[r2SCAN+rVV10] Ba2Ca2As2O (space group I4/mmm), at 300 K: κL,a = 4.5 W m⁻¹ K⁻¹, lattice thermal conductivity κl in the b direction = 4.5 W m⁻¹ K⁻¹, lattice thermal conductivity along the c axis = 2.1 W m⁻¹ K⁻¹
[r2SCAN+rVV10] Sn2SeS (space group Pmn2_1), at 300 K: 100 × F_cubic/F_harmonic at classical thermal displacements = 22, percentage of the inverse lifetime of heat-carrying phonons due to four-phonon collisions = 12, wave-like tunneling share of κL in percent = 4
[HSE06+SOC] Cd3BeTe4 (space group I-42m), p-type transport: thermopower at 600 K for a doping level of 1e+18 cm⁻³ = 560 uV/K, thermopower at 600 K for a doping level of 1e+19 cm⁻³ = 364 uV/K, thermopower at 600 K for a doping level of 1e+20 cm⁻³ = 182 uV/K, thermopower at 600 K for a doping level of 1e+21 cm⁻³ = 61 uV/K
[r²SCAN] HoSF (space group P4/nmm), at 600 K: median mean free path Λ of thermal energy carriers = 9.6 nm, median speed of heat-carrying phonons = 2.7 km s⁻¹, median phonon lifetime (heat-carrying modes) = 3.2 ps